{"formula": "gas-phase dissociative electron attachment e⁻ + AsHEt → AsH + C2H5⁻", "xc": "ωB97M-V//ωB97X-D3(BJ)", "remark": "not checked against measurements", "reaction threshold energy from thermochemistry at 0 K [eV]": 2.64}
{"formula": "ZrAl3-type Pd3In", "sg": "I4/mmm", "case": "r2SCAN structure", "xc": "HSE06 + Boltzmann transport with a constant mean free path", "remark": "not checked against measurements", "Δρ_⊥/ρ_0 (orbital, averaged over three axes, Bλ = 100 T·nm) [%]": 3.0, "Δρ_⊥/ρ_0 (orbital, averaged over three axes, Bλ = 1000 T·nm) [%]": 71, "longitudinal orbital magnetoresistance Δρ/ρ at Bℓ = 100 T nm, averaged over three axes [%]": 1.8, "longitudinal orbital magnetoresistance Δρ/ρ at Bℓ = 1000 T nm, averaged over three axes [%]": 44}
{"formula": "Si(100)-(2×1), with one Cl on each dimer atom", "case": "etch step (*Si)SiCl3 → *SiCl + SiCl2(g) (SiCl2 leaving; once the site has reacted with 2 HCl), 1.18 nm² cell", "xc": "ωB97M-V//r2SCAN+rVV10", "remark": "r2SCAN+rVV10 missed its lab check on barriers; includes the strain of a crowded layer", "activation energy E_a [eV]": 1.78, "reverse barrier from the adsorbed products [eV]": 0.94}
{"formula": "wurtzite GaN alloyed with Li and Zr at 4.17% and 8.33% of the cation sites, respectively", "case": "stress-free, one quasi-random Ga42Zr4Li2N48 cell, uniform polarization reversal through the layered hexagonal structure", "xc": "r2SCAN+rVV10", "mean anion shift relative to the cation sublattice [Å]": 1.260, "average effective charge carried by an anion during switching [e]": -2.97}
{"formula": "H adatom overlayer on Al/Ir-terminated IrAl(110)", "case": "1.02 nm² cell", "xc": "optB88-vdW//rev-vdW-DF2", "remark": "not checked against measurements", "E_form per adsorbate (mean, 1.0 nm⁻², H2(g) reference) [eV]": -0.58, "E_form per adsorbate (mean, 3.9 nm⁻², H2(g) reference) [eV]": -0.63, "E_form per adsorbate (mean, 5.9 nm⁻², H2(g) reference) [eV]": -0.61, "E_form per adsorbate (mean, 7.8 nm⁻², H2(g) reference) [eV]": -0.59, "E_form per adsorbate (mean, 11.7 nm⁻², H2(g) reference) [eV]": -0.55, "E_form per adsorbate (mean, 13.7 nm⁻², H2(g) reference) [eV]": -0.52}
{"formula": "OSiO on the Ru/Si-terminated CsCl-type RuSi(110) surface", "xc": "rev-vdW-DF2", "remark": "this method missed its lab check; the surface itself rearranges; a pose that displaces a surface atom is lower", "reaction energy to form it from the gases H2O, SiH4 and H2 [eV]": -1.71}
{"formula": "O interstitial in an amorphous In-Zn mixed oxide (In:Zn = 1:3 by moles of metal)", "case": "at a site where it rests at charge 0 as a peroxide ion, with O bonded to Zn at 2.00 Å, Zn at 2.08 Å, Zn at 2.22 Å, and O bonded to Zn at 2.04 Å, In at 2.13 Å, Zn at 2.13 Å", "xc": "HISS", "remark": "a learned potential made the glass; not checked against measurements, and a related check on crystals missed; one site in one model", "transition level ε(-2/0) measured down from the CBM [eV]": 0.92, "transition level ε(-2/0) measured from the VBM [eV]": 1.89}
{"formula": "pseudomorphic Re on Al(100)", "xc": "GGA-PBEsol", "remark": "the same calculation in r2SCAN+rVV10 missed its lab check on wetting", "layer 1 addition energy per atom, relative to the equilibrium bulk metal (negative: wets) [eV]": 1.68, "incremental formation energy per atom of layer 2 vs. unstrained bulk metal [eV]": -0.45, "incremental formation energy per atom of layer 3 vs. unstrained bulk metal [eV]": 0.32, "first-monolayer wetting energy per unit area relative to the bulk metal (negative = wetting) [J/m^2]": 3.34, "binding energy per atom of the first monolayer relative to free atoms (positive = bound) [eV]": 7.10, "energy cost per atom of placing the first monolayer in the second layer, with the substrate's top layer above it [eV]": -1.39}
{"formula": "O at the asymmetric 52.2° grain boundary (3 -4 0)/(2 -11 10) (Σ75) in CsCl-type RuAl", "case": "lowest arrangement found, 4.5 solute atoms per nm²", "xc": "RPBE", "remark": "not checked against measurements; the solute changed the boundary's structure; a lower structure may exist", "average ΔE_seg per solute relative to the lowest-energy bulk site in RuAl (negative values favor segregation) [eV]": -2.25}
{"formula": "La2Ir7", "sg": "R-3m", "case": "r2SCAN structure", "xc": "LAK", "product of bulk resistivity and electron mean free path for current along a, with constant mean free path [×10⁻¹⁶ Ω m²]": 14.6, "ρ₀λ product along c (constant mean free path approximation) [×10⁻¹⁶ Ω m²]": 20.9, "ρλ product (constant mean free path, from the direction-averaged conductivity) [×10⁻¹⁶ Ω m²]": 16.3}
{"formula": "amorphous indium gallium zinc oxide with an atomic ratio of In:Ga:Zn = 1:1:2", "case": "18 Ga atoms, defect-free, quenched sample 1", "xc": "LAK on r2SCAN geometries", "remark": "such values missed their lab check; a learned potential made the glass", "mean abs(C_Q) of Ga-71 over all sites [MHz]": 16.6, "mean absolute ⁷¹Ga C_Q of the 15 GaO4 sites [MHz]": 16.3, "mean absolute ⁷¹Ga C_Q of the 3 GaO5 sites [MHz]": 17.8}
{"formula": "clean alpha-Al2O3 (0001)", "case": "band of the Hf-Cl stretch of Cl bonded to Hf (one mode per cell) at the reacting site after the step HfCl4 → HfCl3* + Cl*, 1.4 nm² cell", "xc": "r2SCAN+rVV10", "remark": "such values missed their lab check in r2SCAN+rVV10; the product may have lower forms; less sure, as it couples to atoms that were held", "vibrational frequency in the harmonic approximation [cm⁻¹]": 379}